Formula  Space group  Method  Volume [Å³ per atom]
monoclinic TlUO3F  P2_1/m  DFT (r2SCAN)  16.6
Ba4O3F2  C2/m  DFT (r2SCAN)  23.4
rhombohedral Li3Tl3CdI8  R-3m  r2SCAN+rVV10  35.2
PdP4F12  I-43m  r2SCAN+rVV10  15.4
orthorhombic Cs2Ga2As2O7  Imm2  DFT (r2SCAN)  19.7
orthorhombic Cu4ZnSi  Cmcm  DFT (r2SCAN)  12.8
cubic Cs2KPuI6  Fm-3m  r2SCAN+rVV10  50.6
tetragonal ordered CsBr0.2Cl0.8  I4/m  r2SCAN+rVV10  42.6
SrCuScS3  C2/m  DFT (r2SCAN)  20.4
orthorhombic La3FeBi  Amm2  r2SCAN+rVV10  30.0
orthorhombic Hf2Ti3Zn3  Pmmm  DFT (r2SCAN)  17.1
monoclinic K4CdZnGe2  C2/m  DFT (r2SCAN)  32.3